Simulation summary

Within PET-OMAD-S (machine-learned potential), TaNb6VC4 (space group P3m1) is found to have a B0 of 195 GPa. Within r2SCAN, Ga2Al4AsSb5 (space group P3m1) is found to have a B0 of 58 GPa. α-CW2 (space group P-3m1) was studied in SevenNet-0 (machine-learned potential), where its B0 equals 307 GPa. Hf2WSi2Ge (space group Cmmm) was studied in PET-MAD-S 1.6 (machine-learned potential), where its B0 equals 149 GPa.